{"compound": "Li6MnCl8", "space_group": "Fm-3m", "method": "r2SCAN", "max. atomic spin moment ms [Bohr magnetons]": 4.517}
{"compound": "ZrV", "space_group": "Pm-3m", "system": "uniaxially strained by +1.2% along [001]", "method": "PBEsol", "max. atomic spin moment ms [Bohr magnetons]": 1.650, "strain energy Es [meV/atom]": 0.642, "stress along the uniaxial loading direction (positive for tension) [GPa]": 1.016}
{"compound": "RuZrCrN3", "space_group": "I4mm", "system": "on the lattice of HfZrCrN3", "method": "HSE06", "remark": "doubtful: differences from other cells or methods may come from unequal k-meshes, smearings or other settings", "max. atomic spin moment ms [Bohr magnetons]": 2.463}
{"compound": "Mn2K2CsF9", "space_group": "P-62c", "method": "PBE+U", "max. atomic spin moment ms [Bohr magnetons]": 3.960}